## MoTaN<sub>2</sub> (space group R-3m, #166)
GGA-PBE results
density of states within about 0.2 eV of the Fermi energy: 0.668 states/eV per atom
average v<sub>F</sub>: 5.548 10⁵ m/s

## Nb3Cu (space group Pm-3m)
GGA-PBEsol results
density of states within about 0.2 eV of the Fermi energy: 1.220 states/eV per atom
average v<sub>F</sub>: 3.844 10⁵ m/s

## InVCSn (space group P3m1, #156), at 0.5 GPa
r²SCAN results
density of states within about 0.2 eV of the Fermi energy: 0.496 states/eV per atom
average v<sub>F</sub>: 4.126 10⁵ m/s
spin polarisation in the vicinity of the Fermi level: 36.32 %
maximum local spin moment: 1.677 μ_B

## MoNbTaP<sub>3</sub> (space group P3m1, #156)
GGA-PBEsol results
density of states within about 0.2 eV of the Fermi energy: 0.378 states/eV per atom
orientationally averaged unscreened plasma frequency: 3.478 eV
ω<sub>p</sub> (basal plane): 3.523 eV
unscreened plasma frequency along c: 3.386 eV
bulk resistivity × MFP, directional mean: 18.05 10⁻¹⁶ Ω m²
basal-plane resistivity scaling figure of merit (ρ<sub>0λ</sub>): 16.53 10⁻¹⁶ Ω m²

## VSe (space group P6<sub>3</sub>mc, #186)
PW91 results
density of states within about 0.2 eV of the Fermi energy: 0.755 states/eV per atom
average v<sub>F</sub>: 2.570 10⁵ m/s
spin polarisation in the vicinity of the Fermi level: 66.83 %
maximum local spin moment: 2.543 μ_B

## Mn2IrCo (space group C2/m), +1% biaxial strain in the (001) plane
GGA-PBEsol results
remark: not the ground state
density of states within about 0.2 eV of the Fermi energy: 1.494 states/eV per atom
average v<sub>F</sub>: 2.760 10⁵ m/s
spin polarisation in the vicinity of the Fermi level: -5.71 %
maximum local spin moment: 0.482 μ_B
ΔE vs. the undeformed cell: 3.856 meV atom⁻¹
avg. in-plane stress (+ = tension): 5.348 GPa

## Zr<sub>4</sub>CN<sub>3</sub> (space group Pm-3m, #221), +2.4% biaxial strain in the (001) plane, other dimensions held
r2SCAN+D3(BJ)-ATM+SOC results
density of states within about 0.2 eV of the Fermi energy: 0.292 states/eV per atom

## SnCuO<sub>2</sub> (space group P4mm, #99)
PBE+D3(BJ) results
density of states within about 0.2 eV of the Fermi energy: 0.387 states/eV per atom
average v<sub>F</sub>: 3.529 10⁵ m/s

## Pt<sub>6</sub>SbAs (space group I4mm, #107)
GGA-PBEsol results
remark: doubtful
density of states within about 0.2 eV of the Fermi energy: 0.370 states/eV per atom

## NiFe<sub>2</sub> (space group P-3m1, #164), +1.5% biaxial strain in the (10-10) plane
GGA-PBE results
density of states within about 0.2 eV of the Fermi energy: 1.231 states/eV per atom
average v<sub>F</sub>: 2.665 10⁵ m/s
spin polarisation in the vicinity of the Fermi level: -53.78 %
maximum local spin moment: 2.461 μ_B

## TaTiSiGe (space group Pmmm, #47), -2% biaxial strain in the (001) plane
GGA-PBE results
density of states within about 0.2 eV of the Fermi energy: 0.485 states/eV per atom
ΔE vs. the undeformed cell: 7.355 meV atom⁻¹
avg. in-plane stress (+ = tension): -3.597 GPa

## Ga<sub>3</sub>InN<sub>3</sub>As (space group P3m1, #156)
DFT-LDA results
density of states within about 0.2 eV of the Fermi energy: 0.111 states/eV per atom